Formula  Space group  Theory  Result
Bi4Pd15Ca  P4/mmm  r2SCAN  plasma energy ħω_p 2.72 eV; root mean square (RMS) electron velocity on the Fermi surface 3.29 ×10⁵ m/s; resistivity–mean free path product (ρλ) 25.3 ×10⁻¹⁶ Ω m²; smallest intraband plasma frequency 1.79 eV; max. plasma freq. 3.09 eV; product of resistivity and electron mean free path along the most favourable axis 19.9 ×10⁻¹⁶ Ω m²
GaRhNi2  I-4m2  r2SCAN  plasma energy ħω_p 4.96 eV; root mean square (RMS) electron velocity on the Fermi surface 4.24 ×10⁵ m/s; resistivity–mean free path product (ρλ) 12.0 ×10⁻¹⁶ Ω m²; smallest intraband plasma frequency 4.40 eV; max. plasma freq. 5.93 eV; product of resistivity and electron mean free path along the most favourable axis 9.75 ×10⁻¹⁶ Ω m²
BiSn2In9  P4/mmm  r2SCAN  plasma energy ħω_p 7.98 eV; root mean square (RMS) electron velocity on the Fermi surface 11.7 ×10⁵ m/s; resistivity–mean free path product (ρλ) 9.69 ×10⁻¹⁶ Ω m²; smallest intraband plasma frequency 7.78 eV; max. plasma freq. 8.35 eV; product of resistivity and electron mean free path along the most favourable axis 9.23 ×10⁻¹⁶ Ω m²
Nb3GeC2  P63/mmc  r2SCAN  plasma energy ħω_p 4.49 eV; root mean square (RMS) electron velocity on the Fermi surface 4.71 ×10⁵ m/s; resistivity–mean free path product (ρλ) 12.6 ×10⁻¹⁶ Ω m²; smallest intraband plasma frequency 4.09 eV; max. plasma freq. 4.68 eV; product of resistivity and electron mean free path along the most favourable axis 11.5 ×10⁻¹⁶ Ω m²
MoSc4Si3  I4/mcm  r2SCAN  plasma energy ħω_p 2.38 eV; root mean square (RMS) electron velocity on the Fermi surface 2.34 ×10⁵ m/s; resistivity–mean free path product (ρλ) 23.4 ×10⁻¹⁶ Ω m²; smallest intraband plasma frequency 2.20 eV; max. plasma freq. 2.69 eV; product of resistivity and electron mean free path along the most favourable axis 21.7 ×10⁻¹⁶ Ω m²
Rh2MnZr  Fm-3m  r2SCAN  plasma energy ħω_p 3.60 eV; root mean square (RMS) electron velocity on the Fermi surface 5.12 ×10⁵ m/s; resistivity–mean free path product (ρλ) 21.4 ×10⁻¹⁶ Ω m²; current spin polarization 46 %
Ga2Rh2Ca  P4/nmm  r2SCAN  plasma energy ħω_p 3.75 eV; root mean square (RMS) electron velocity on the Fermi surface 5.40 ×10⁵ m/s; resistivity–mean free path product (ρλ) 19.5 ×10⁻¹⁶ Ω m²; smallest intraband plasma frequency 2.77 eV; max. plasma freq. 4.16 eV; product of resistivity and electron mean free path along the most favourable axis 16.1 ×10⁻¹⁶ Ω m²
Cu2Sr3O6  I4/mmm  r2SCAN  plasma energy ħω_p 1.45 eV; root mean square (RMS) electron velocity on the Fermi surface 2.54 ×10⁵ m/s; resistivity–mean free path product (ρλ) 61.3 ×10⁻¹⁶ Ω m²; smallest intraband plasma frequency 0.75 eV; max. plasma freq. 1.70 eV; product of resistivity and electron mean free path along the most favourable axis 46.0 ×10⁻¹⁶ Ω m²
Pd7AuAs2  I4/mmm  r2SCAN  plasma energy ħω_p 4.64 eV; root mean square (RMS) electron velocity on the Fermi surface 5.11 ×10⁵ m/s; resistivity–mean free path product (ρλ) 13.8 ×10⁻¹⁶ Ω m²; smallest intraband plasma frequency 4.43 eV; max. plasma freq. 5.02 eV; product of resistivity and electron mean free path along the most favourable axis 12.3 ×10⁻¹⁶ Ω m²
Mg3Pd12In  P4/mmm  r2SCAN  plasma energy ħω_p 4.45 eV; root mean square (RMS) electron velocity on the Fermi surface 3.78 ×10⁵ m/s; resistivity–mean free path product (ρλ) 11.7 ×10⁻¹⁶ Ω m²; smallest intraband plasma frequency 3.95 eV; max. plasma freq. 4.69 eV; product of resistivity and electron mean free path along the most favourable axis 10.6 ×10⁻¹⁶ Ω m²
ZnEuSi  P63/mmc  r2SCAN  plasma energy ħω_p 2.28 eV; root mean square (RMS) electron velocity on the Fermi surface 2.70 ×10⁵ m/s; resistivity–mean free path product (ρλ) 29.2 ×10⁻¹⁶ Ω m²; smallest intraband plasma frequency 1.70 eV; max. plasma freq. 2.52 eV; product of resistivity and electron mean free path along the most favourable axis 24.3 ×10⁻¹⁶ Ω m²
Ir2InTe3  P-3m1  r2SCAN+rVV10  plasma energy ħω_p 3.17 eV; root mean square (RMS) electron velocity on the Fermi surface 3.96 ×10⁵ m/s; resistivity–mean free path product (ρλ) 21.1 ×10⁻¹⁶ Ω m²; smallest intraband plasma frequency 2.54 eV; max. plasma freq. 3.45 eV; product of resistivity and electron mean free path along the most favourable axis 18.5 ×10⁻¹⁶ Ω m²